| Compound | Space group | Functional | Result |
|---|---|---|---|
| MgPd6Ag5 | No. 65 | DFT-r2SCAN | Fermi-level density of states 0.37 per eV per atom |
| Zr9O2N4 | No. 165 | DFT-r2SCAN | imaginary part of the interband dielectric function at 3 eV 11; imaginary part of the interband dielectric function at 5 eV 8.6 |
| Rb2KZrOF5 | No. 107 | r2SCAN shifted to the HSE06 gap | n∞ 1.50; electronic dielectric constant 2.24; 589 nm refractive index 1.51; birefringence in the long-wavelength limit 0.078; birefringence (λ = 589 nm) 0.084; Vd 65 |
| Ba2YbCmO6 | No. 225 | DFT-r2SCAN | E_above_hull 2 meV per atom; cohesion energy 5.69 eV/atom; theoretical density 8.18 g/cm3; net magnetisation 4 μB per formula unit; ΔEf with SOC -3.049 eV/atom |
| CaAg6Sn2 | No. 123 | DFT-r2SCAN | Fermi-level DOS including spin-orbit effects 0.27 per eV per atom |
| K2PdSb2 | No. 63 | r2SCAN+rVV10 | volume per atom 32.0 Å³/atom |
| MgPa2S5 | No. 55 | DFT-r2SCAN | magnetic moment per atom 0.00 μB per atom |
| Ti2PdPt | No. 65 | DFT-r2SCAN | volume per atom 15.4 Å³/atom |
| C2H2BrN3Zn | No. 14 | r2SCAN+rVV10 | formation energy from the elements -0.25 eV/atom |
| Sr2AuIn6 | No. 164 | DFT-r2SCAN | electric field gradient Vzz at Sr 1.66 ×10²¹ V/m²; (Vxx − Vyy)/Vzz at the Sr site 0.00; Sr quadrupolar coupling magnitude 12.2 MHz; highest Sr NQR frequency 2.04 MHz; electric field gradient Vzz at In 6.33 ×10²¹ V/m²; (Vxx − Vyy)/Vzz at the In site 0.96 |
| Sr4SCl6 | P42/nmc | r2SCAN+rVV10 | volume per atom 29.8 Å³/atom |
| Ti3V3Sn2 | No. 25 | DFT-r2SCAN | maximum local spin magnetic moment μ_spin within a sphere 1.77 μB |
| MnNiRh14 | No. 123 | DFT-r2SCAN | Mn 3d contribution to N(EF) in states per eV per Mn atom 0.55; Ni 3d contribution to N(EF) in states per eV per Ni atom 1.16; Rh 4d contribution to N(EF) in states per eV per Rh atom 1.19 |
| Ca2MgAg3Zn4 | No. 115 | DFT-r2SCAN | hyperbolic bandwidth 0.00 eV; mean imaginary part of the interband dielectric function from 800 to 2500 nm 35 |
| CaNbSbO6 | No. 163 | DFT-r2SCAN | ⟨q_Bader⟩(Ca) 1.69 e; ⟨q_Bader⟩(Nb) 2.88 e; ⟨q_Bader⟩(Sb) 3.07 e; ⟨q_Bader⟩(O) -1.27 e |
| SrAu6Ga2 | C2/m | DFT-r2SCAN | σ_abs/V for a small spherical nanoparticle in water at λ = 400–700 nm 22 μm²/μm³; σ_abs/V for a small spherical nanoparticle in water at λ = 700–1350 nm 4.1 μm²/μm³ |
| Ba7Rh2Ag2 | P-1 | DFT-r2SCAN | Ba 5d contribution to N(EF) in states per eV per Ba atom 0.60; Rh 4d contribution to N(EF) in states per eV per Rh atom 0.14; Ag 4d contribution to N(EF) in states per eV per Ag atom 0.018 |
| CsScNpS5 | No. 63 | r2SCAN+rVV10 | depth of the other spin channel's band edge below the valence band maximum 0.66 eV; opposite-spin conduction band edge above the CBM 0.83 eV |
| K5CuAs2 | R-3m | r2SCAN+rVV10 | me* in the ab plane 0.26 m₀; c-axis electron effective mass 0.23 m₀ |
| TaPd6Cu | P4/mmm | DFT-r2SCAN | ħω_p (intraband, unscreened) 4.22 eV; solar absorptivity of the opaque material 39 %; daylight transmittance of a 10 nm film 11 %; hyperbolic bandwidth 0.00 eV; mean imaginary part of the interband dielectric function from 800 to 2500 nm 31 |
| Ra2MgWO6 | Fm-3m | DFT-r2SCAN | valence-band separation Ev1 − Ev2 0.00 eV |
| K2SrNb6Cl18 | No. 148 | DFT-r2SCAN | in-plane (ab) hole effective mass 20 m₀; c-axis hole mass mh,c 8.9 m₀ |
| Mg3Au2Zn | P4/mmm | DFT-r2SCAN | imaginary part of the interband dielectric function at 3 eV 3.4; imaginary part of the interband dielectric function at 5 eV 2.7 |
| CdMn2I6 | No. 12 | r2SCAN+U+rVV10 | effective mass of electrons at an angle of 3° to the crystallographic c axis 1.2 m₀; me* along b 1.6 m₀; effective mass of conduction electrons along a direction inclined 3° to the reciprocal lattice vector a* 6.3 m₀ |